{"formula": "a-In–Ga–Zn–O with cation ratio In:Ga:Zn = 1:1:2", "case": "O atom (bonded to 1 In, 1 Ga and 1 Zn; 3.00 Å from the defect) at an O vacancy (charge +2; the missing O was bonded to 1 In, 1 Ga and 1 Zn; nearest metals In at 2.2 Å, Ga at 2.3 Å, Zn at 2.4 Å, Zn at 3.2 Å and Zn at 3.3 Å)", "xc": "LAK on r2SCAN geometries", "remark": "such values missed their lab check; a learned potential made the glass", "quadrupole coupling C_Q of ¹⁷O [MHz]": 5.41}
{"formula": "YAG garnet", "case": "lead incorporated on the aluminum sublattice, 16a site, CN = 6 (O), d_avg = 1.92 Å", "xc": "DD-RSH-CAM", "distance from the Pb atom to its nearest neighbour, O (charge +1) [Å]": 2.10, "displacement of the Pb atom from the lattice site (charge +1) [Å]": 0.00, "distance from the Pb atom to its nearest neighbour, O (charge -1) [Å]": 2.35, "displacement of the Pb atom from the lattice site (charge -1) [Å]": 0.00}
{"formula": "the aqueous cleavage of the Al-P bond of AlCl2(H2O)-PH2 (a cluster model of AlP) by H3PO4", "case": "3 further explicit waters, etchant at 1 mol/L, a path on which the metal first binds the new group", "xc": "PBE0-D3(BJ)/SMD//B3LYP-D4", "remark": "this method missed its lab check; the vibrations don't confirm a saddle; includes the metal's uptake of water; the metal may hold too few waters", "Gibbs energy of the second transition state relative to the separated reactants (Al-O forms, 25 °C) [kJ/mol]": -31.5}
{"formula": "Si-site vacancy close to the SiO₂/4H-SiC interface, model 4 with SiO₂ on both polar faces", "case": "6.4 Å deep in 4H-SiC from interface 2, SiO₂ on the (000-1) C face, 4-fold C-coordinated site", "xc": "HSE", "remark": "one site in one model; this method missed its lab check", "effective correlation energy U (charge -2) [eV]": 0.36, "effective correlation energy U (charge -3) [eV]": 0.46}
{"formula": "amorphous InZnO_x (In/Zn = 1/3)", "case": "O atom (bonded to 5 Zn; to 4 Zn without the defect; 3.17 Å from the defect) at interstitial H (charge -1; as H on metal; nearest metals Zn at 1.6 Å, Zn at 2.4 Å, Zn at 2.4 Å, Zn at 2.7 Å and Zn at 3.2 Å)", "xc": "LAK on r2SCAN geometries", "remark": "such values missed their lab check; a learned potential made the glass; usually not the lowest form at this charge; includes a lasting rearrangement of the glass", "quadrupole coupling C_Q of ¹⁷O [MHz]": 2.45}
{"formula": "(001)-oriented CuCl₂ surface", "case": "reaction Cu(Me2amd)* + Cl* → Cu vacancy + CuCl(Me2amd)(g) (Me2amd = N,N'-dimethylacetamidinate) at a top Cu atom (originally bonded to 4 Cl), 1.67 nm² surface cell", "xc": "HSE06-D3(BJ)//r2SCAN+rVV10", "remark": "not checked against measurements; a ligand is more a radical than an anion; a lower magnetic state may exist; its electronic state is in doubt", "desorption energy of the etch product [eV]": 2.19}
{"formula": "Al(CH₃)₂ adsorbed on the Rh-precovered (15.8 nm⁻²), Al/Rh-terminated (110) surface of RhAl", "case": "surface cell area 1.01 nm²", "xc": "rev-vdW-DF2", "remark": "an adsorbed state may be short-lived", "net Bader charge on the adsorbate [e]": 1.01, "work function change on adsorption [eV]": -0.51, "highest harmonic wavenumber of the adsorbate [cm-1]": 3026}
{"formula": "Rh", "sg": "Fm-3m", "case": "dissolved Sc", "xc": "RPBE on r2SCAN geometries", "remark": "the same calculation in r2SCAN missed its lab check on differences between solutes", "equilibrium activation energy of diffusion by vacancies, from its most stable site [eV]": 3.25}
{"formula": "amorphous InZnO_x (In/Zn = 1/2)", "case": "O atom (bonded to 2 In and 2 Zn; 2.86 Å from the defect) at an O vacancy holding two H (charge +2; as one H on metal and a hydroxyl; the missing O was bonded to 2 In and 2 Zn; nearest metals Zn at 1.9 Å, In at 2.4 Å, Zn at 2.7 Å, In at 2.7 Å and Zn at 3.1 Å)", "xc": "r²SCAN", "remark": "such values missed their lab check; a learned potential made the glass", "quadrupole coupling C_Q of ¹⁷O [MHz]": 3.35, "field-gradient asymmetry η": 0.27}
{"formula": "Ge–Ge bond rupture on H₂O attack in aqueous medium (germanium represented by the cluster Ge(OH)₂F–GeH₃)", "case": "associative mechanism, in pure water, 3 extra water molecules treated explicitly", "xc": "LC-ωPBE-D3(BJ)/SMD//B3LYP-D4", "remark": "this method missed its lab check; ωB97M-V's barriers for Ge and SiGe are far above those from measured etch rates", "Gibbs energy barrier at 25 °C (largest rise from the reactants or any minimum reached first) [kJ/mol]": 175.2, "log10 of the Eyring rate per bond in s⁻¹ (25 °C, in pure water)": -17.9}
{"formula": "CaF2", "sg": "Fm-3m", "case": "O on F's site next to O on F's site, in its lowest form at each charge", "xc": "HSE", "remark": "not checked against measurements", "relaxation volume (charge 0) [Å³]": 3.7, "slope of the formation energy with tensile biaxial strain in the (001) plane (charge 0, minimum over orientations) [meV/%]": -124, "slope of the formation energy with tensile biaxial strain in the (001) plane (charge 0, maximum over orientations) [meV/%]": 19, "slope of the formation energy with tensile strain under uniaxial stress along [110] (charge 0, minimum over orientations) [meV/%]": -65, "slope of the formation energy with tensile strain under uniaxial stress along [110] (charge 0, maximum over orientations) [meV/%]": 5}
{"formula": "2H-molybdenum diselenide", "case": "calcium incorporated on the molybdenum sublattice, Δμ_i = 0 for all elements, relative to the elemental phases", "xc": "rev-vdW-DF2 with HSE06 band edges", "remark": "not checked against measurements", "formation energy with Fermi level in mid gap [eV]": 1.67, "most stable charge with Fermi level in mid gap [e]": -1}